First-principles data

## reaction N2* → 2 N* on Al/Cu-terminated η2-CuAl(001) (axes b < c < a)
rev-vdW-DF2 results
N-N distance in the transition state (breaking bond): 1.97 Å
magnitude of the transition state's imaginary frequency (rigid slab): 393 cm-1
net Bader charge on the adsorbate in the transition state: -2.93 e
zero-point correction to the forward barrier: -0.05 eV

## reaction N2H4* → 2 NH2* on Ru(0001) precovered with 1.9 (MeCp) per nm², periodic surface cell of 1.59 square nanometres
rev-vdW-DF2 results
N-N distance in the transition state (breaking bond): 1.80 Å
magnitude of the transition state's imaginary frequency (rigid slab): 459 cm-1
net Bader charge on the adsorbate in the transition state: -0.11 e
zero-point correction to the forward barrier: -0.09 eV

## the reaction N2O* → NO* + N* on Rh(111) precovered with 1.9 (MeCp) per nm², 1.57 nm² cell
rev-vdW-DF2 results
N-N distance in the transition state (breaking bond): 1.67 Å
magnitude of the transition state's imaginary frequency (rigid slab): 310 cm-1
net Bader charge on the adsorbate in the transition state: -1.03 e
zero-point correction to the forward barrier: -0.04 eV